Relaxed structures from a DFT study of HCO adsorbed on Al/Cu-terminated θ-CuAl2(101)

They can include metastable forms and reference structures, such as a clean host or a free molecule. Learned potentials proposed many of the starting structures, and made any amorphous part.

A slab (Al48CCu24HO), relaxed in rev-vdW-DF2 with the first 30 atoms held:
75
Lattice="12.0884 0 0 -3.0221 11.6434 0 0 0 22.5" pbc="T T F"
Al 3.979 2.763 6
Al 10.023 2.763 6
Al 0.957 6.644 6
Al 7.001 6.644 6
Al -2.065 10.525 6
Al 3.979 10.525 6
Cu 0 1.254 6.348
Cu 6.044 1.254 6.348
Cu 3.022 5.135 6.348
Cu 9.066 5.135 6.348
Cu 0 9.016 6.348
Cu 6.044 9.016 6.348
Al 0.957 3.626 6.696
Al 7.001 3.626 6.696
Al 3.979 7.507 6.696
Al 10.023 7.507 6.696
Al 0.957 11.388 6.696
Al 7.001 11.388 6.696
Al 2.065 1.235 7.896
Al 8.11 1.235 7.896
Al -0.957 5.116 7.896
Al 5.088 5.116 7.896
Al 2.065 8.997 7.896
Al 8.11 8.997 7.896
Cu 3.022 3.607 8.244
Cu 9.066 3.607 8.244
Cu 0 7.488 8.244
Cu 6.044 7.488 8.244
Cu 3.022 11.369 8.244
Cu 9.066 11.369 8.244
Al 5.06 2.079 8.57
Al 11.113 2.095 8.577
Al 8.091 5.943 8.585
Al 2.052 5.961 8.582
Al -1.008 9.842 8.586
Al 5.082 9.864 8.585
Al 7.006 3.561 9.726
Al 3.964 7.443 9.71
Al 0.957 11.32 9.733
Al 0.97 3.573 9.767
Al 10.051 7.421 9.762
Al 7.01 11.364 9.765
Cu 3.004 2.041 10.142
Cu 6.019 5.896 10.147
Cu 3.042 9.812 10.138
Cu 9.061 2.055 10.156
Cu 0.02 5.933 10.157
Cu 8.984 9.779 10.195
Al 7.013 0.554 10.443
Al 0.946 0.498 10.497
Al 4.002 4.343 10.478
Al 10.072 4.375 10.487
Al 7.074 8.111 10.501
Al 1.024 8.243 10.531
Al 5.037 1.96 11.646
Al -0.972 9.77 11.603
Al 11.103 2.018 11.651
Al 8.092 5.804 11.658
Al 2.025 5.883 11.714
O 6.101 8.823 11.949
Cu 3.017 0.437 12.016
Cu 6.067 4.245 12.007
Cu 0.053 4.302 12.037
Cu 9.18 8.16 12.038
Al 4.698 10.1 12.03
Cu 9.108 0.467 12.066
Cu 3.078 8.213 12.071
Al 7.726 2.526 12.344
Al 4.692 6.268 12.312
Al 1.651 10.334 12.312
Al 1.669 2.512 12.362
Al -1.334 6.345 12.37
Al 7.658 10.249 12.407
C 5.048 8.173 12.873
H 5.392 8.335 13.906

A slab (Al48CCu24HO), relaxed in rev-vdW-DF2 with the first 30 atoms held:
75
Lattice="12.0884 0 0 -3.0221 11.6434 0 0 0 22.5" pbc="T T F"
Al 3.979 2.763 6
Al 10.023 2.763 6
Al 0.957 6.644 6
Al 7.001 6.644 6
Al -2.065 10.525 6
Al 3.979 10.525 6
Cu 0 1.254 6.348
Cu 6.044 1.254 6.348
Cu 3.022 5.135 6.348
Cu 9.066 5.135 6.348
Cu 0 9.016 6.348
Cu 6.044 9.016 6.348
Al 0.957 3.626 6.696
Al 7.001 3.626 6.696
Al 3.979 7.507 6.696
Al 10.023 7.507 6.696
Al 0.957 11.388 6.696
Al 7.001 11.388 6.696
Al 2.065 1.235 7.896
Al 8.11 1.235 7.896
Al -0.957 5.116 7.896
Al 5.088 5.116 7.896
Al 2.065 8.997 7.896
Al 8.11 8.997 7.896
Cu 3.022 3.607 8.244
Cu 9.066 3.607 8.244
Cu 0 7.488 8.244
Cu 6.044 7.488 8.244
Cu 3.022 11.369 8.244
Cu 9.066 11.369 8.244
Al 5.087 2.097 8.59
Al 11.097 2.085 8.577
Al 2.047 5.977 8.579
Al 8.073 5.957 8.579
Al -0.98 9.845 8.61
Al 5.049 9.84 8.579
Al 0.959 3.553 9.748
Al 10.04 7.419 9.716
Al 6.984 11.352 9.679
Al 7.023 3.598 9.761
Al 3.976 7.447 9.787
Al 0.984 11.334 9.768
Cu 3.026 2.052 10.14
Cu -0.034 5.886 10.141
Cu 2.987 9.775 10.132
Cu 9.006 9.783 10.134
Cu 9.046 2.013 10.174
Cu 6.028 5.992 10.202
Al 1.019 0.53 10.429
Al 6.988 0.511 10.441
Al 10.021 4.339 10.502
Al 3.997 4.384 10.481
Al 0.907 8.23 10.523
Al 7.037 8.3 10.645
Al 8.099 5.878 11.621
Al 5.053 2.004 11.651
Al 11.057 1.983 11.705
Al 1.956 5.783 11.656
Al -1.004 9.837 11.663
Cu 8.981 0.363 12.039
Cu 3.07 0.458 12.035
Cu -0.002 4.224 12.028
Cu 6.064 4.319 12.036
Cu 9.258 8.154 11.974
Al 4.546 9.92 12.03
Cu 2.877 8.099 12.075
O 6.136 9.021 12.118
Al 8.338 10.898 12.223
Al 7.697 2.517 12.335
Al 1.764 2.585 12.364
Al -1.351 6.283 12.373
Al 4.557 6.314 12.383
Al 1.621 10.259 12.378
C 6.577 10.238 12.897
H 6.432 10.013 13.964

A slab (Al48CCu24HO), relaxed in rev-vdW-DF2 with the first 30 atoms held:
75
Lattice="12.0884 0 0 -3.0221 11.6434 0 0 0 22.5" pbc="T T F"
Al 3.979 2.763 6
Al 10.023 2.763 6
Al 0.957 6.644 6
Al 7.001 6.644 6
Al -2.065 10.525 6
Al 3.979 10.525 6
Cu 0 1.254 6.348
Cu 6.044 1.254 6.348
Cu 3.022 5.135 6.348
Cu 9.066 5.135 6.348
Cu 0 9.016 6.348
Cu 6.044 9.016 6.348
Al 0.957 3.626 6.696
Al 7.001 3.626 6.696
Al 3.979 7.507 6.696
Al 10.023 7.507 6.696
Al 0.957 11.388 6.696
Al 7.001 11.388 6.696
Al 2.065 1.235 7.896
Al 8.11 1.235 7.896
Al -0.957 5.116 7.896
Al 5.088 5.116 7.896
Al 2.065 8.997 7.896
Al 8.11 8.997 7.896
Cu 3.022 3.607 8.244
Cu 9.066 3.607 8.244
Cu 0 7.488 8.244
Cu 6.044 7.488 8.244
Cu 3.022 11.369 8.244
Cu 9.066 11.369 8.244
Al 5.072 2.089 8.585
Al 11.088 2.083 8.589
Al 2.039 5.961 8.571
Al 8.091 5.974 8.579
Al -0.98 9.844 8.577
Al 5.064 9.836 8.588
Al 0.958 3.566 9.733
Al 6.986 3.588 9.743
Al 3.987 7.448 9.719
Al 0.933 11.323 9.712
Al 10.035 7.458 9.768
Al 7.022 11.31 9.757
Cu 3.042 2.051 10.144
Cu -0.018 5.928 10.148
Cu 6.04 5.935 10.15
Cu 8.987 2.016 10.166
Cu 2.994 9.795 10.153
Cu 9.066 9.81 10.161
Al 1.013 0.484 10.539
Al 3.991 4.429 10.453
Al 10.026 4.396 10.471
Al 0.981 8.221 10.461
Al 7.038 8.255 10.488
Al 7.031 0.41 10.588
Al 11.117 2.03 11.616
Al 5.064 9.698 11.64
Al 2.016 5.833 11.655
Al 8.073 5.891 11.67
Al -1.038 9.758 11.717
Cu 9.182 0.428 12.029
O 6.036 0.972 12.045
Al 4.771 2.313 12.021
Cu -0.005 4.328 12.025
Cu 3.045 8.12 11.989
Cu 9.097 8.169 12.04
Cu 3.056 0.467 12.076
Cu 6.077 4.361 12.061
Al 1.675 2.604 12.311
Al 8.065 2.939 12.345
Al 4.704 6.41 12.345
Al 1.598 10.087 12.309
Al -1.338 6.413 12.372
Al 7.707 10.224 12.371
C 4.976 0.321 12.892
H 5.242 0.493 13.945

A slab (Al48CCu24HO), relaxed in rev-vdW-DF2 with the first 30 atoms held:
75
Lattice="12.0884 0 0 -3.0221 11.6434 0 0 0 22.5" pbc="T T F"
Al 3.979 2.763 6
Al 10.023 2.763 6
Al 0.957 6.644 6
Al 7.001 6.644 6
Al -2.065 10.525 6
Al 3.979 10.525 6
Cu 0 1.254 6.348
Cu 6.044 1.254 6.348
Cu 3.022 5.135 6.348
Cu 9.066 5.135 6.348
Cu 0 9.016 6.348
Cu 6.044 9.016 6.348
Al 0.957 3.626 6.696
Al 7.001 3.626 6.696
Al 3.979 7.507 6.696
Al 10.023 7.507 6.696
Al 0.957 11.388 6.696
Al 7.001 11.388 6.696
Al 2.065 1.235 7.896
Al 8.11 1.235 7.896
Al -0.957 5.116 7.896
Al 5.088 5.116 7.896
Al 2.065 8.997 7.896
Al 8.11 8.997 7.896
Cu 3.022 3.607 8.244
Cu 9.066 3.607 8.244
Cu 0 7.488 8.244
Cu 6.044 7.488 8.244
Cu 3.022 11.369 8.244
Cu 9.066 11.369 8.244
Al 5.075 2.067 8.57
Al 11.122 2.083 8.59
Al 2.036 5.961 8.577
Al 8.081 5.962 8.598
Al -0.987 9.845 8.593
Al 5.083 9.849 8.593
Al 3.948 7.456 9.733
Al 0.957 11.343 9.74
Al 7.017 11.329 9.75
Al 0.962 3.564 9.773
Al 7.013 3.559 9.782
Al 10.041 7.443 9.767
Cu 9.054 2.022 10.134
Cu 6 5.915 10.141
Cu 3.01 9.817 10.125
Cu 3.007 2.043 10.156
Cu 0.016 5.914 10.159
Cu 9.039 9.794 10.152
Al 0.948 0.493 10.496
Al 7.053 0.463 10.477
Al 4.058 4.288 10.511
Al 10.035 4.351 10.501
Al 0.943 8.319 10.458
Al 6.991 8.252 10.511
Al 5.067 1.88 11.631
Al 11.058 1.959 11.65
Al 8.055 5.855 11.632
Al 5.006 9.748 11.727
Al -1.019 9.759 11.666
Cu 3.012 0.435 12.042
Cu 9.088 0.382 12.024
Cu -0.033 4.29 12.046
Al 1.816 6.065 11.991
Cu 9.09 8.173 12.032
Cu 2.956 8.26 12.012
Cu 6.051 4.215 12.083
O 3.232 4.854 12.095
Al 7.737 2.474 12.336
Al 5 6.918 12.281
Al 1.658 10.339 12.338
Al 7.724 10.272 12.345
Al 1.595 2.475 12.367
Al -1.387 6.373 12.368
C 4.455 5.114 12.94
H 4.21 4.808 13.966

A slab (Al48CCu24HO), relaxed in rev-vdW-DF2 with the first 30 atoms held:
75
Lattice="12.0884 0 0 -3.0221 11.6434 0 0 0 22.5" pbc="T T F"
Al 3.979 2.763 6
Al 10.023 2.763 6
Al 0.957 6.644 6
Al 7.001 6.644 6
Al -2.065 10.525 6
Al 3.979 10.525 6
Cu 0 1.254 6.348
Cu 6.044 1.254 6.348
Cu 3.022 5.135 6.348
Cu 9.066 5.135 6.348
Cu 0 9.016 6.348
Cu 6.044 9.016 6.348
Al 0.957 3.626 6.696
Al 7.001 3.626 6.696
Al 3.979 7.507 6.696
Al 10.023 7.507 6.696
Al 0.957 11.388 6.696
Al 7.001 11.388 6.696
Al 2.065 1.235 7.896
Al 8.11 1.235 7.896
Al -0.957 5.116 7.896
Al 5.088 5.116 7.896
Al 2.065 8.997 7.896
Al 8.11 8.997 7.896
Cu 3.022 3.607 8.244
Cu 9.066 3.607 8.244
Cu 0 7.488 8.244
Cu 6.044 7.488 8.244
Cu 3.022 11.369 8.244
Cu 9.066 11.369 8.244
Al 5.062 2.078 8.585
Al 11.123 2.089 8.589
Al 2.036 5.962 8.587
Al 8.094 5.968 8.577
Al -0.992 9.839 8.601
Al 5.061 9.826 8.606
Al 7.005 3.57 9.743
Al 10.052 7.447 9.738
Al 0.966 11.329 9.74
Al 6.985 11.354 9.695
Al 0.974 3.562 9.751
Al 3.98 7.433 9.754
Cu 2.999 2.032 10.136
Cu 9.043 2.042 10.13
Cu 6.024 5.924 10.135
Cu 2.995 9.795 10.146
Cu -0.016 5.918 10.157
Cu 9.041 9.8 10.192
Al 0.97 0.442 10.531
Al 6.994 0.505 10.498
Al 10.064 4.323 10.474
Al 3.969 4.377 10.5
Al 7.02 8.269 10.538
Al 0.872 8.284 10.577
Al 8.047 5.78 11.616
Al 2.018 5.882 11.64
Al 5.04 2 11.653
Al 11.059 1.96 11.691
Al 5.08 9.797 11.681
Al -1.027 9.788 11.829
Cu 3.074 0.442 12.031
Cu 9.021 0.47 12.021
Cu 0.043 4.248 12.024
Cu 6.029 4.302 12.023
Cu 9.126 8.026 12.014
Cu 3.05 8.196 12.021
Al 1.676 2.49 12.337
Al 7.702 2.555 12.342
Al 4.678 6.399 12.336
Al 1.72 10.328 12.332
Al 7.88 10.676 12.274
Al -1.391 6.222 12.359
C -2.137 9.376 13.469
O 8.791 10.012 13.699
H -1.735 8.924 14.394
